First-principles data

formula, system, method, remark, average cation Bader charge in cation layer 1 [e], average cation Bader charge in cation layer 2 [e], average cation Bader charge in cation layer 3 [e], average cation Bader charge in cation layer 4 [e], average cation Bader charge in cation layer 5 [e], average cation Bader charge in cation layer 6 [e]
a shorted capacitor of polar (Pca21) Hf0.5Zr0.5O2 (111) between Ru(0001) electrodes, "6 cation planes thick, ordered alloy, hcp Ru strained to fit the film, abrupt single-domain model, polarization counted from cubic fluorite, with Ta in place of all the outermost cations and 1/2 O added for each outermost cation at its top interface, polarized away from the top interface, planes counted from the interface that the polarization points away from", r2SCAN+rVV10, not checked against measurements, 2.87, 2.67, 2.67, 2.67, 2.67, 2.51